Q: What does r²SCAN give for Ni4GeSi3 in P4mm?
A: The density of states within about 0.2 eV of the Fermi level is 0.282 states/eV per atom.

Task: estimate the r2SCAN+rVV10 result for Bi3S4 in R-3m.
Answer: density of states within about 0.2 eV of the Fermi level 0.334 states/eV per atom, elastic constant C11 51.97 GPa, elastic constant C12 75.07 GPa, elastic constant C13 27.02 GPa, elastic constant C33 35.02 GPa and elastic constant C44 17.99 GPa